Computed values

crystal & space group & case & theory & remark & isotropic ²⁷Al hyperfine coupling a [MHz] & axial ²⁷Al hyperfine coupling b (A∥ = a + 2b) [MHz] \\
\hline
sapphire (Al$_{2}$O$_{3}$) & - & N$_{O}$-Zr$_{Al}$ associate, charge +1, spin 1/2, about C1 symmetry, nucleus: Al with 5 O at 1.86 to 2.00 Å and 1 N at 1.91 Å, 1.91 Å from the atom with the most spin & r2SCAN on HSE06 geometries & the isotropic part lacks core polarization & -22.2 & 0.95 \\
wurtzite AlN & P63mc & O on N's site next to Si on Al's site, charge -1, spin 1/2, about Cs symmetry, nucleus: Al with 4 N at 1.88 to 1.90 Å, 3.26 Å from the atom with the most spin, mean of 2 alike & r2SCAN on HSE06 geometries & the isotropic part lacks core polarization & 25.0 & 1.79 \\